Crystal  System  Theory  Effective coordination of N atoms  Mean interatomic distance from N to its bonded neighbors [angstrom]
zinc blende GaN with Mg on 8.33% of the cation sites and Ge on 8.33% of the cation sites  stress-free, one quasi-random Ga40Mg4Ge4N48 cell  r²SCAN+rVV10  3.9  1.943
wurtzite AlN with Ca on 25% of the cation sites and Sn on 25% of the cation sites  stress-free, one quasi-random Al24Ca12Sn12N48 cell  r²SCAN+rVV10  3.3  1.978
Ga/La co-doped rocksalt AlN with 4.17% Ga and 4.17% La on the cation sites  fully relaxed, single Al₄₄Ga₂La₂N₄₈ SQS  r²SCAN+rVV10  5.6  2.040
layered hexagonal (held flat) AlN with Zn on 8.33% of the cation sites and Ge on 8.33% of the cation sites  stress-free, one quasi-random Al40Zn4Ge4N48 cell  r²SCAN+rVV10  4.5  1.947
zinc blende GaN co-doped with 25% Sr and 25% Ge on the cation sites  fully relaxed, single Ga₂₄Sr₁₂Ge₁₂N₄₈ SQS  r²SCAN+rVV10  3.0  1.938